Calculated properties

ordered Sc0.5In0.5N (P3m1); DFT-r2SCAN; formation energy: -1.02 eV per atom
MgMn3Cr4O12 (Im-3); PBE+U; formation energy: -2.18 eV per atom
ordered Cd0.5Hg0.5Te (Cm), Cm-ordered, unlike-pair fraction 56%; DFT-PBE (remark: doubtful: it includes the strain energy of another functional's geometry); formation energy: -0.29 eV per atom
Ni2ZnCu (Fm-3m); PET-OMat-S (machine-learned potential); formation energy: -0.12 eV per atom
W3Co2Ni (P-3m1); SevenNet-0 (machine-learned potential); formation energy: 0.01 eV per atom
ordered Ba0.5Ca0.5ZrO3 (Pm); SevenNet-l3i5 (machine-learned potential); formation energy: -3.17 eV per atom
IrCo3Si4 (R3); TPSS (remark: doubtful: it includes the strain energy of another functional's geometry); formation energy: -0.64 eV per atom
Ag2CoSi2O6 (Fdd2); PBE+U; formation energy: -2.07 eV per atom
Ca2TiMnO6 (P4/mmm); DFT-PBEsol (remark: not the ground state); formation energy: -2.78 eV per atom
HfBrCl (P4/nmm); DFT-PBE; formation energy: -0.59 eV per atom
CrMoN2 (Pmm2); DFT-PBEsol; formation energy: -0.58 eV per atom
MoVN2 (P4/mmm); DFT-PBE (remark: doubtful: it includes the strain energy of another functional's geometry); formation energy: -0.46 eV per atom